First-principles data

crystal; system; theory; remark; result
low-cristobalite SiO₂(101) (single-silanol coverage: 4.9 nm⁻²); "band of the antisymmetric C-H stretch of CH3 bonded to N (the lower in wavenumber of 2 such; 6 modes per cell) at the reacting site after the step Ge-O-H* + Hf(NMe2)4 → Ge-O-Hf(NMe2)3* + HNMe2 (earlier: GeCl4 binds at O-H and loses Cl as HCl, then H2O replaces the grafted group's Cl with OH, releasing HCl (three times)), 1.6 nm² cell"; r2SCAN+rVV10; the product may have lower forms; "mean bond length ⟨r⟩ of the stretching bonds 1.101 Å; Cartesian interatomic force constant along the bond 27.4 eV/Å²"
cleavage of the Si-H bond of SiH₂(GeH₃)-H (a cluster model of SiGe) by HF₂⁻ with NH₄⁺ in aqueous solution; 3 further explicit waters, etchant at 1 mol/L, its parts already together, associative path; PBE0-D3(BJ)/SMD//B3LYP-D4; "this method missed its lab check; the change with temperature is unreliable"; lg(k/s⁻¹) per bond from Eyring theory at 80 °C and c(preassociated etchant) = 1 mol/L 0.5